Task: estimate the DFT (r2SCAN) result for interstitial H in Ta3Ru5B2 (space group P4/mbm).
Answer: H–host binding energy for a single guest atom -0.55 eV, relaxation volume of one H interstitial 2.4 Å3 and change in total cell magnetisation on addition of one hydrogen atom 0.00 μB

Q: What does DFT (r2SCAN) give for interstitial H in ordered Hf0.8Ti0.2N (space group R-3m)?
A: The H–host binding energy for a single guest atom is -1.45 eV, the relaxation volume of one H interstitial is 3.3 Å3 and the change in total cell magnetisation on addition of one hydrogen atom is 0.00 μB.

Task: estimate the DFT (r2SCAN) result for interstitial H in Pd3Sb2P (space group Cmc2_1).
Answer: H–host binding energy for a single guest atom -0.86 eV, relaxation volume of one H interstitial 12.3 Å3 and change in total cell magnetisation on addition of one hydrogen atom 0.00 μB

Task: estimate the DFT (r2SCAN) result for interstitial H in ordered W0.875Mo0.125 (space group R-3m).
Answer: H–host binding energy for a single guest atom -0.78 eV, relaxation volume of one H interstitial 2.8 Å3 and change in total cell magnetisation on addition of one hydrogen atom 0.00 μB

Q: What does DFT (r2SCAN) give for interstitial H in Gd5Te7 (space group C2/m)?
A: The H–host binding energy for a single guest atom is 0.05 eV, the relaxation volume of one H interstitial is 5.6 Å3 and the change in total cell magnetisation on addition of one hydrogen atom is 0.06 μB.

Task: estimate the DFT (r2SCAN) result for interstitial H in Sc5TaN6 (space group C2/m).
Answer: H–host binding energy for a single guest atom -1.59 eV, relaxation volume of one H interstitial 3.6 Å3 and change in total cell magnetisation on addition of one hydrogen atom 0.00 μB

Task: estimate the DFT (r2SCAN) result for interstitial H in V4SiC2 (space group Cmcm).
Answer: H–host binding energy for a single guest atom -0.06 eV, relaxation volume of one H interstitial 2.0 Å3 and change in total cell magnetisation on addition of one hydrogen atom 0.00 μB

Q: What does DFT (r2SCAN) give for interstitial H in La12Ni6Pb (space group Im-3)?
A: The H–host binding energy for a single guest atom is 0.95 eV, the relaxation volume of one H interstitial is 2.9 Å3 and the change in total cell magnetisation on addition of one hydrogen atom is 0.00 μB.

Task: estimate the r2SCAN+U result for interstitial H in La18Ni12O41 (space group Cm) (remark: may include the filling of a band).
Answer: H–host binding energy for a single guest atom 0.52 eV

Task: estimate the DFT (r2SCAN) result for interstitial H in Sc4In2O9 (space group P-3c1).
Answer: H–host binding energy for a single guest atom -2.37 eV, relaxation volume of one H interstitial 9.3 Å3 and change in total cell magnetisation on addition of one hydrogen atom 1 μB

Q: What does DFT (r2SCAN) give for interstitial H in CuBe4Al (space group F-43m)?
A: The H–host binding energy for a single guest atom is -1.51 eV, the relaxation volume of one H interstitial is 4.9 Å3 and the change in total cell magnetisation on addition of one hydrogen atom is 0.00 μB.

Task: estimate the r2SCAN+rVV10 result for interstitial H in HgSb2 (space group P-3m1).
Answer: H–host binding energy for a single guest atom -0.78 eV, relaxation volume of one H interstitial 10.3 Å3 and change in total cell magnetisation on addition of one hydrogen atom 0.00 μB

Q: What does DFT (r2SCAN) give for interstitial H in ordered Hf0.5Ti0.5Pd3 (space group P6_3/mmc)?
A: The H–host binding energy for a single guest atom is -0.41 eV, the relaxation volume of one H interstitial is 3.2 Å3 and the change in total cell magnetisation on addition of one hydrogen atom is 0.00 μB.

Q: What does DFT (r2SCAN) give for interstitial H in TiOsP (space group P-62m) (remark: in a cell of 18 atoms)?
A: The H–host binding energy for a single guest atom is -0.47 eV and the relaxation volume of one H interstitial is 5.1 Å3.

Task: estimate the DFT (r2SCAN) result for interstitial H in U2Ir3Ga (space group P6_3/mmc).
Answer: H–host binding energy for a single guest atom -0.41 eV, relaxation volume of one H interstitial 4.0 Å3 and change in total cell magnetisation on addition of one hydrogen atom 0.16 μB

Task: estimate the DFT (r2SCAN) result for interstitial H in W2N3 (space group Cm).
Answer: H–host binding energy for a single guest atom -0.31 eV, relaxation volume of one H interstitial 2.3 Å3 and change in total cell magnetisation on addition of one hydrogen atom 0.00 μB

Q: What does DFT (r2SCAN) give for interstitial H in YAl3N4 (space group Cm)?
A: The H–host binding energy for a single guest atom is -1.20 eV, the relaxation volume of one H interstitial is 8.2 Å3 and the change in total cell magnetisation on addition of one hydrogen atom is 1 μB.

Q: What does DFT (r2SCAN) give for interstitial H in SrNi10Sb6 (space group Pnma)?
A: The H–host binding energy for a single guest atom is -0.17 eV, the relaxation volume of one H interstitial is 3.9 Å3 and the change in total cell magnetisation on addition of one hydrogen atom is 0.00 μB.